Simulation summary

r2SCAN predicts that the (20-1) surface of Fe3Al8 (space group #15) has a specific surface energy of 1.70 J/m^2.
r2SCAN predicts that the (100) surface of Zr5AlPb2 (space group #140) has a specific surface energy of 1.45 J/m^2.
r2SCAN predicts that the (10-11) surface of MgTi2O4 (space group R3m) has a specific surface energy of 1.51 J/m^2.
r2SCAN predicts that the (110) surface of Dy2Ni3Ga5 (space group #72) has a specific surface energy of 1.65 J/m^2.
r2SCAN gives the (111) surface of D03 Ta3W a specific surface energy of 3.16 J/m^2.
r2SCAN predicts that the (01-15) surface of MgTi3Co4 (space group #166) has a specific surface energy of 2.42 J/m^2.
r2SCAN predicts that the (001) surface of Si2BP (space group P-4m2) has a specific surface energy of 1.49 J/m^2.
r2SCAN+rVV10 gives the (10-11) surface of SrMg2Sb2 (space group #164) a specific surface energy of 0.55 J/m^2.
r2SCAN predicts that the (3-2-12) surface of Ag6In (space group #148) has a specific surface energy of 0.87 J/m^2.
r2SCAN+rVV10 gives the (0001) surface of YPtAs (space group P63/mmc) a specific surface energy of 1.66 J/m^2.
r2SCAN predicts that the (110) surface of CdBeGe2N4 (space group #82) has a specific surface energy of 1.72 J/m^2.
r2SCAN predicts that the (211) surface of Hf4NiAs (space group #97) (treated as non-magnetic) has a specific surface energy of 1.91 J/m^2.
r2SCAN gives the (010) surface of Co5Ni3 (space group #65) a specific surface energy of 2.56 J/m^2.
r2SCAN+rVV10 predicts that the (010) surface of AgHgAsS3 (space group Cc) has a specific surface energy of 0.41 J/m^2.
r2SCAN+rVV10 gives the (001) surface of Na2NiS2 (space group #36) (treated as non-magnetic) a specific surface energy of 0.44 J/m^2.
r2SCAN+rVV10 gives the (111) surface of In3Se4 (space group #227) a specific surface energy of 0.21 J/m^2.
r2SCAN predicts that the (111) surface of Y3ScO6 (space group Ia-3) has a specific surface energy of 1.05 J/m^2.
r2SCAN gives the (110) surface of defect chalcopyrite MnGa2S4 (remark: may be polar) a specific surface energy of 0.69 J/m^2.
r2SCAN predicts that the (121) surface of orthorhombic Mo2C has a specific surface energy of 2.81 J/m^2.
r2SCAN gives the (102) surface of Zn4O3Se (space group #121) a specific surface energy of 0.63 J/m^2.
r2SCAN+rVV10 gives the (010) surface of NaNdBr4 (space group #13) a specific surface energy of 0.22 J/m^2.
r2SCAN+rVV10 gives the (113) surface of Cu2Te3 (space group #12) a specific surface energy of 0.37 J/m^2.
r2SCAN predicts that the (130) surface of ThRhCd2 (space group Cmcm) has a specific surface energy of 1.17 J/m^2.
r2SCAN+rVV10 gives the (111) surface of BaAgTeF (space group #129) a specific surface energy of 0.68 J/m^2.